DFT results

Compound	Space group	Method	Remark	Static dielectric constant κ
Cu3LiNa2Cl6	P31m	PBE	doubtful	8.2